compound  space group  case  theory  result
MgO  Fm-3m  recoiling Mg atom, bonded to 6 O, 184-atom cell at 0 K, kicked along [-0.1 0.11 -1], 8° from pointing at a bonded neighbour, on a line that passes 0.3 Å from the O atom 2.1 Å ahead  r²SCAN molecular dynamics  peak kinetic energy of the most energetic secondary recoil for a primary recoil of 11.9 eV 5.4 eV; peak kinetic energy of the most energetic secondary recoil for a primary recoil of 17.2 eV 8.6 eV; peak kinetic energy of the most energetic secondary recoil for a primary recoil of 24.8 eV 13.3 eV; peak kinetic energy of the most energetic secondary recoil for a primary recoil of 35.7 eV 20.4 eV; peak kinetic energy of the most energetic secondary recoil for a primary recoil of 42.8 eV 25.1 eV; peak kinetic energy of the most energetic secondary recoil for a primary recoil of 51.4 eV 30.5 eV
Si3N4  -  recoiling N atom, β-Si3N4, 182-atom supercell, T = 0 K, site not on a 3-fold axis, coordinated by 3 Si, initial velocity ≈3° from [10-10] and 74° from the vector to a bonded atom, N lying 4.2 Å along and 0.2 Å off the recoil line  r²SCAN molecular dynamics  peak kinetic energy of the most energetic secondary recoil for a primary recoil of 11.9 eV 0.8 eV; peak kinetic energy of the most energetic secondary recoil for a primary recoil of 14.3 eV 0.9 eV; peak kinetic energy of the most energetic secondary recoil for a primary recoil of 17.2 eV 1.1 eV; peak kinetic energy of the most energetic secondary recoil for a primary recoil of 18.8 eV 1.1 eV; peak kinetic energy of the most energetic secondary recoil for a primary recoil of 20.6 eV 1.0 eV